compound & symmetry & case & functional & result & observed \\
\hline
CrHf$_{2}$CN$_{2}$ & P3m1, no. 156 & Pb-on-Hf substitution (next to 3 C and 3 N), 12.5% Pb & PBEsol & lattice constant a 3.197 Å; lattice constant c 7.516 Å; mean distance from the doped site to its 6 nearest neighbours 2.429 Å; change in volume per atom 3.855 % & - \\
fcc Pd & - & - & PBE & lattice constant a 3.942 Å; density 11.54 g/cm³; mean distance to the nearest neighbour 2.787 Å; shortest distance between two atoms 2.787 Å & a = 3.89 Å (cubic), density 12.02 g/cm³ (at STP) \\
SnAsSe3 & R-3 & - & rev-vdW-DF2 & lattice constant a 6.950 Å; lattice constant c 20.43 Å; density 5.019 g/cm³; mean distance to the nearest neighbour 2.506 Å; mean spacing of the layers 6.811 Å & - \\
LiHg3 & P63/mmc & Cd substituting for Li, under +1.2% of biaxial strain in the (0001) plane, 1 in 6 & PBEsol & lattice constant a 6.318 Å; lattice constant c 4.780 Å; mean distance from the doped site to its 12 nearest neighbours 3.113 Å; change in volume per atom 1.481 % & - \\